At the PBE+D3(BJ) level, HfCl [R-3m] shows a ΔE_f of -1.36 eV atom⁻¹.
According to PET-OMat-S (machine-learned potential), CdHgZnTe₃ [Imm2] has a ΔE_f of -0.35 eV atom⁻¹.